Computed values

ThP2O7 [P-1], (101) surface plane
functional: r²SCAN
surface formation energy: 0.70 J m⁻²

Co16Si7BP8 [P1], slab: large
functional: r²SCAN
r2SCAN-calculated adsorption energy E_ads for NH3: -1.35 eV

scandium zirconium carbide ScZrC2 [R-3m], (10-14) surface plane, slab: large
functional: r²SCAN
r²SCAN adsorption energy of F: -0.46 eV

FeCoAl2 intermetallic [I4/mmm]
functional: r²SCAN
atomic volume: 11.9 Å^3/atom

Y6Cs3Sb2AsTe6 [P-31m]
functional: the study of doping limits (r²SCAN+rVV10, against HSE06's band edges)
p-type Fermi-level pinning energy above the valence-band maximum: 0.28 eV
n-type Fermi-level limit below E_C: -0.87 eV

Ta3Co2Au3 [P4/mmm], (001) surface
functional: r²SCAN
remark: on the first side of (001), next to Au
H2O dissociation barrier starting from the gas-phase molecule at the r2SCAN level: 1.22 eV
r²SCAN barrier height ΔE‡ for dissociating adsorbed H2O: 1.46 eV
H2O dissociation TS energy (r2SCAN): 1.22 eV
adsorption energy ΔE_ads of H2O dissociated into neighboring fragments, calculated with r2SCAN: 0.63 eV

dysprosium iron silicide DyFeSi [P4/nmm], compare: mixture
functional: PBEsol against the same mixture
E(compound) − E(competing-phase mixture) in PBEsol: -98 meV/atom

scandium zirconium germanide Sc2ZrGe3 [Cmcm], (001) surface plane
functional: r²SCAN
E_vac − E_F: 3.49 eV